First-principles data

With r2SCAN, we obtain for an O atom (bonded to 1 In and 2 Ga at 1.86 to 2.11 Å) in amorphous InGaZnO₄ with a low mass density of 5.24 g cm⁻³ (pristine structure from quench run 1) (remark: such values missed their lab check; a learned potential made the glass) an oxygen-17 quadrupolar coupling C_Q of 5.33 MHz and an EFG asymmetry parameter η of 0.36.
Calculations on the reaction [C2H3O2]* + Hf(MeCp)2Me(OMe) → Me* + [C2H3O2]Hf(MeCp)2(OMe) (Hf(MeCp)2Me(OMe) = methoxo(methyl)bis(methylcyclopentadienyl)hafnium) at a full inhibitor layer of acetic acid (bound by AcOH + OH* → C2H3O2* + H2O; 3.4 per nm²), less one molecule per cell, on a-SiO₂ with a surface OH coverage of 4.1 per nm² (1.45 nm² surface unit cell, gas-phase pressure of 10 Pa) with transition-state theory on ωB97M-V//r²SCAN+rVV10 (remark: not checked against measurements; an unconfirmed saddle; one patch of a glass that a learned potential made; the slab has a lower form; with estimated vibrations) yield a common logarithm of the forward reaction rate coefficient (per second, from the adsorbed state) at 250 °C of -7.1.